First-principles data

* LiAgScAlSe4 (space group Aem2): DFT-HSE06 calculated VBM–CBM gap 1.59 eV
* MgSnO2 (space group Imma): r2SCAN+D3(BJ) calculated VBM–CBM gap 2.02 eV
* CdGeIn2O5 (space group P3m1): DFT-HSE06 calculated VBM–CBM gap 1.01 eV
* MoW3S7Te (space group P3m1): HSE06+D3(BJ) calculated VBM–CBM gap 0.78 eV